Calculated properties

bare TiN(100) against amorphous SiO2 terminated by 4.1 OH per nm², initial uptake of trimethylindium with no inhibitor, precursor partial pressure 10 Pa
functional: transition-state theory on rev-vdW-DF2//r²SCAN+rVV10 (no better than guessing on published processes)
remark: this method missed its lab check on sticking probabilities; first steps on ideal surfaces, not a film's selectivity; one patch of a glass that a learned potential made; the limits are for a further step that takes 1 s or no time; the slab has a lower form; this approach missed its lab check on selectivity
log₁₀ of uptake rate on TiN(100) over SiO2 (lower limit, 150 °C): -9.2
log₁₀ of uptake rate on TiN(100) over SiO2 (lower limit, 250 °C): -10.4
log₁₀ of uptake rate on TiN(100) over SiO2 (lower limit, 350 °C): -9.6
upper limit of lg(R_TiN(100)/R_SiO2) at T = 150 °C: -0.3
upper limit of lg(R_TiN(100)/R_SiO2) at T = 250 °C: -0.6
upper limit of lg(R_TiN(100)/R_SiO2) at T = 350 °C: -0.5

reaction of H3O⁺(aq) with the InN model cluster In(OH)2(H2O)-NH2 that hydrolyzes the In–N bond, hydrolytic pathway, 1 M etchant, 3 added explicit waters
functional: ωB97M-V/SMD//B3LYP-D4
remark: this method missed its lab check; the change with temperature is unreliable; the metal has fewer neighbors than in many solids, so may react far more easily than its film; the metal may hold too few waters; ωB97M-V's barriers on metals are below measured ones
effective activation Gibbs energy at 80 °C (maximum rise above the lowest preceding minimum, reactants included): 47.4 kJ/mol
log10 of the Eyring rate constant per bond (s⁻¹) at 80 °C and 1 M etchant: 5.9
effective activation Gibbs energy at 160 °C (maximum rise above the lowest preceding minimum, reactants included): 47.3 kJ/mol
log10 of the Eyring rate constant per bond (s⁻¹) at 160 °C and 1 M etchant: 7.2

amorphous indium gallium zinc oxide (In:Ga:Zn = 1:1:2 in atomic ratio) with interstitial hydrogen, Δμ = 0 relative to ½H2, EF = CBM, sample 8 with 162 atoms
functional: HSE06 (relaxed in HSE06)
remark: a learned potential made the glass; not checked against measurements
formation energy of the most favorable site in the +1 charge state: -0.83 eV
formation energy E_f at the most favorable site for charge -1, with the -1 state restricted to the hydride: 0.62 eV

ion-pair production in the gas phase (e + TeO2(OH) → TeO2⁺ + OH⁻ + e)
functional: B2GP-PLYP-D3(BJ)//ωB97X-D3(BJ)
remark: not checked against measurements
thermodynamic threshold (T = 0 K): 10.43 eV

BF3 on amorphous SiO2 with 4.1 Si-CH3 groups/nm², molecular adsorption, coverage 0.69 nm⁻²
functional: HSE06-D3//r²SCAN+rVV10
remark: not checked against measurements; one small patch, and a learned potential made the glass; at best metastable, as a reacted form is lower in r2SCAN+rVV10
E_ads (negative for stable adsorption): -0.31 eV

methylated silica glass (SiCOH) with three Si atoms per methyl group (simulation cell Si30C10O55H30), one Ne atom
functional: PBE0-D3(BJ) on r²SCAN+rVV10 geometries
remark: not checked against measurements; the glass is a bond-switching model
overall permeation barrier along the optimal minimum-energy path (MEP) through the glass, referenced to the isolated gas species (5-cell median): 0.23 eV
median diffusion barrier over 5 cells (highest point on the lowest-barrier path through the glass, relative to the lowest-energy site): 0.30 eV

dissociation of adsorbed NH2NH into adsorbed NHNH and H on F-precovered Ir(111) (13.6 F atoms per nm²), in-plane cell area 1.03 nm²
functional: rev-vdW-DF2
remark: this method missed its lab check on clean surfaces' barriers; the barrier may be too high, as the path starts above the reactants' lowest state
activation energy (Ea) relative to the adsorbed reactant state: 1.26 eV
reverse reaction barrier with respect to separately adsorbed products: 0.95 eV
transition-state destabilization relative to the clean surface, both energies referenced to the gas (positive = less stable): -1.10 eV

bare tetragonal W2N(001), of the β-Mo2N type, surface W atom (bonded to 3 N; 0.3 Å below the surface's top heavy atom; one of 8 alike)
functional: RPBE ΔSCF on r²SCAN+rVV10 geometries
remark: its lab check passed, but had no case like this; the surface is metastable, as it has a lower form
W 4f7/2 binding energy shift relative to the substrate peak: -0.05 eV

CaGa2Al2 in I4/mmm, r2SCAN structure
functional: PBEsol + Boltzmann transport with a constant relaxation time
remark: the same calculation in r2SCAN missed its lab check on Hall coefficients for a constant mean free path; the mean Hall coefficient's sign depends on the scattering that is assumed; so anisotropic that a polycrystal's value can lie far from the mean
ordinary RH at 295 K (H ∥ a, low-field limit, negative if electron-like): 2.14 ×10⁻¹⁰ m³/C
initial slope dρ_H/dB of the ordinary Hall resistivity at 295 K for B ∥ c (negative if electron-like): -1.43 ×10⁻¹⁰ m³/C
ordinary ⟨RH⟩ (295 K, B → 0, orientation average): 0.949 ×10⁻¹⁰ m³/C

gas-phase fragmentation of the CCl2⁻ anion to CCl⁻ and atomic chlorine
functional: ωB97M-V//ωB97X-D3(BJ)
remark: not checked against measurements
D(0 K): 3.72 eV

H2O2 + GeH2(OH)(SiH3) → H2O + GeH2(OH)(OSiH3) (in water), 1 mol dm⁻³ in pure water, undissociated forms, no explicit solvent
functional: DLPNO-CCSD(T)/CBS//B3LYP-D4 plus ωB97M-V/SMD solvation
remark: checked against only a few measurements
Gibbs free energy change for the reaction at 25 °C: -459.1 kJ/mol

ZrN in No. 225, interstitial chlorine diffusion, at rest Cl takes a site of N and pushes that atom out, under 1 bar each of HCl and H2, as if the solution stayed dilute and no compound formed
functional: PBEsol + harmonic transition-state theory on rescaled r²SCAN geometries and vibrations
remark: not checked against measurements; the small cell strains the interstitial, raising its energy; the small cell strains the saddle, raising its energy
common logarithm of the permeability coefficient in atoms per metre per second at 100 °C: -113.9
common logarithm of the permeability coefficient in atoms per metre per second at 400 °C: -55.6
common logarithm of the permeability coefficient in atoms per metre per second at 800 °C: -28.4

fully H-covered Si(111) (one terminal H per top Si), O atom (in C5H9O2; bonded to H and C; donating an H bond to O) of reacted acetylacetone (enol) (turned into C5H9O2 (with H from the slab, on Si)), adsorption density 0.87 nm⁻²
functional: HSE06 ΔSCF on r²SCAN+rVV10 geometries
remark: not checked against measurements; other products may be lower
core-level O 1s binding-energy shift (relative to O bonded to H and C in gaseous Hacac): -1.33 eV

non-crystalline InGaZnO4 formed by cooling at 3 kelvin per picosecond, O atom (bonded to 2 In and 1 Ga at 1.81 to 2.15 Å), defect-free quenched configuration #2
functional: r²SCAN with semicore states
remark: such values missed their lab check; a learned potential made the glass
¹⁷O quadrupolar coupling constant C_Q: 5.82 MHz

gas-phase dissociation Ru(allyl)Br(CO)3⁻ (rearranged) → Ru(allyl)Br(CO)2⁻ + CO
functional: ωB97M-V//ωB97X-D3(BJ)
remark: not checked against measurements
D(0 K): 0.50 eV

Ga2O3 bulk phase in C2/m, etch reaction 1/2 Ga2O3(s) + 3 HCl(g) + CO(g) → GaCl3(CO)(g) + 1.5 H2O(g)
functional: rev-vdW-DF2//r²SCAN+rVV10
remark: only r2SCAN+rVV10 has a lab check's verdict
overall reaction energy, normalised to the number of atoms removed: -0.50 eV

formation of Sn(OH)4 and ZnF(OH)(H2O)2 from HF and Zn(OH)(OSn(OH)3)(H2O)2 in aqueous solution, 1 mol dm⁻³ in pure water, undissociated forms, no explicit solvent
functional: ωB97M-V/SMD//B3LYP-D4
remark: checked against only a few measurements; the continuum hydrates HF too weakly
Gibbs free energy change for the reaction at 25 °C: -55.0 kJ/mol
ΔrE (electronic): -18.6 kJ/mol

gas-phase reaction ZrCpCl3 → ZrCpCl2 + Cl
functional: a collision-limit estimate on PBE0-D3(BJ) with Lindemann falloff
remark: not checked against measurements
log10 of an upper bound on the rate constant in s⁻¹ at 300 °C, in 100 Pa of N2: -25.0

Σ15 (5-12)[11-2] symmetric tilt grain boundary in diamond-cubic Ge
functional: GGA-PBEsol
remark: not checked against measurements; may depend on the cell's size
W_sep: 1.49 J/m²

reaction dmbd* → CH3C(CH2)C(CH2)CH2* + H* on Al-terminated RuAl(100), dmbd: 2,3-dimethylbutadiene
functional: r²SCAN+rVV10//rev-vdW-DF2
remark: not checked against measurements
reaction energy E_rxn, non-interacting separate adsorbates: 0.53 eV

an extra Tl atom in amorphous SiO2, charge +1, mean over cells
functional: PBEsol on r²SCAN geometries
remark: the same calculation in r2SCAN missed its lab check; a learned potential made the glass
effective migration barrier over 10 Å, measured from the lowest site: 0.84 eV

Zn ad-cluster of 6 atoms on Ru(0001), non-reacted adsorption configuration
functional: GGA-PBEsol
remark: the same calculation in r2SCAN+rVV10 missed its lab check; a larger cell may hold a lower, longer shape
energy of the heaped or upright form less the flat-lying form: 1.03 eV

an isolated pair of neutral Ga and Bi atoms, lowest electronic state found, positive if the Bi end is positive
functional: scalar-relativistic r²SCAN
electric dipole moment at an internuclear distance of 0.8 Å: -1.45 D
electric dipole moment at an internuclear distance of 0.9 Å: -0.96 D
electric dipole moment at an internuclear distance of 1 Å: -0.06 D
electric dipole moment at an internuclear distance of 1.1 Å: 0.24 D
electric dipole moment at an internuclear distance of 1.2 Å: 0.22 D
electric dipole moment at an internuclear distance of 1.3 Å: 0.07 D

amorphous Si3N4 surface with 4.3 NH2 nm⁻² and 4.3 NH nm⁻², full inhibitor layer of pyrrole (bound by pyrrole → C4H4N* + H*, opening a bond of the surface), surface cell area 1.16 nm², 1.7 molecules nm⁻²
functional: r²SCAN+rVV10
remark: this method missed its lab check on layers' densities and losses; one more molecule would fit; one patch of a glass that a learned potential made; sensitive to the site; the slab has a lower form; this layer may not form
total reaction energy of the layer divided by its number of molecules: -1.58 eV
re-adsorption reaction energy of the least strongly bound molecule: -1.13 eV

non-crystalline In–Ga–Zn oxide with [In]:[Ga]:[Zn] = 10:1:1, O atom (bonded to 3 In; 3.74 Å from the defect) at an O vacancy (charge +2; the missing O was bonded to 3 In; nearest metals In at 1.9 Å, In at 2.2 Å, In at 2.6 Å, In at 3.5 Å and In at 3.7 Å)
functional: r²SCAN
remark: not checked against measurements; a learned potential made the glass; the structure isn't a minimum in HSE06; includes a lasting rearrangement of the glass; without the cell's charged background, about 0.2 eV higher per unit of positive charge; with the core hole its sign may differ
O 1s BE shift (initial state only) vs. mean O BE of the defect-free film: 0.06 eV
initial-state O 1s core-level shift (CLS) from the same atom's binding energy in the pristine structure: 0.04 eV

monoclinic ZrO2, silicon dopant on a zirconium site, charge +1, spin 1/2, about C1 symmetry, nucleus: O with 1 Si at 1.62 Å and 2 Zr at 2.17 to 2.19 Å, 2.73 Å from the atom with the most spin
functional: r²SCAN on HSE06 geometries
¹⁷O CQ: -2.55 MHz
net unpaired spin inside the atomic Voronoi polyhedron: 0.018 electrons

H-terminated Si(001)-(2×1) except at the reaction site, reaction PH2* + H* → PH* + H2(g) (elimination from an adsorbed fragment; the group's H leaves with the other site's H, and its P atom bonds to that site) at neighbouring atoms of two dimers in one row (Ge-PH2 and Ge-H), A = 2.36 nm² per surface cell
functional: HSE06-D3(BJ)//r²SCAN+rVV10 with a ωB97M-V cluster correction
remark: not checked against measurements
E_rxn to fully separated products: 1.54 eV
reaction energy, final state = products on the surface before desorption: 1.47 eV
energy required to desorb the gaseous product: 0.07 eV

vacant O site near the boundary between Al2O3 and Al0.25Ga0.75N(0001), 0.8 Å into the amorphous Al2O3 from interface 1, the Ga face, (0001), of Al0.25Ga0.75N against Al2O3, at a site bonded to 2 Al + 1 Ga, Fermi level at the VBM of Al0.25Ga0.75N, against O2 molecules
functional: r²SCAN
remark: one site in one model; a nearby site is lower; a lower state of another sort isn't counted; a lower structure may be missing; not checked against measurements
formation energy for a defect charge of +2: 1.97 eV

a-HfO2 slab with 6.7 surface OH per nm², reaction [C6H5N]H* + Hf(NEtMe)4 → [C6H5N]Hf(NEtMe)3* + HNEtMe (Hf(NEtMe)4 = tetrakis(ethylmethylamido)hafnium) at a full inhibitor layer of aniline (bound by aniline + OH* → C6H6N* + H2O; 4.2 per nm²), less one molecule per cell,, A = 1.19 nm² per cell
functional: ωB97M-V//r²SCAN+rVV10
remark: not checked against measurements; crowded by its periodic images; one patch of a glass that a learned potential made
activation energy from the adsorbed state: 1.22 eV

gas-phase reaction e + GaH3(C2H4) → GaH3⁺ + C2H4 + 2e (dissociative ionization, cation as a weakly bound fragment complex)
functional: B2GP-PLYP-D3(BJ)//ωB97X-D3(BJ)
remark: not checked against measurements
thermodynamic threshold (T = 0 K): 10.48 eV

non-crystalline In–Ga–Zn oxide with [In]:[Ga]:[Zn] = 2:1:2, Zn atom (with a share of the trapped electrons; neighbours O at 1.94, 2.00 and 2.04 Å; nearest metal Zn at 2.46 Å; 4.22 Å from the defect) at interstitial H (charge -1; as a hydroxyl; nearest metals Ga at 2.4 Å, Zn at 2.4 Å, Zn at 2.6 Å, Zn at 2.7 Å and Zn at 2.9 Å)
functional: r²SCAN
remark: not checked against measurements; a learned potential made the glass; metals trap two of the electrons, and in HSE06 such forms are almost never as stable as charge +1; includes a lasting rearrangement of the glass; without the cell's charged background, about 0.2 eV higher per unit of positive charge; with the core hole its sign may differ
Zn 1s BE shift (initial state only) vs. mean Zn BE of the defect-free film: 0.93 eV
initial-state Zn 1s core-level shift (CLS) from the same atom's binding energy in the pristine structure: 0.59 eV

HCl adsorbed on bare wurtzite ZnO(10-10), coverage 0.75 per nm², reacted: split into Cl (on Zn) and H (on O), 1 Cl-H bond opened
functional: rev-vdW-DF2//r²SCAN+rVV10
remark: not checked against measurements
energy of reactive adsorption from the gas phase, negative for exothermic adsorption: -1.99 eV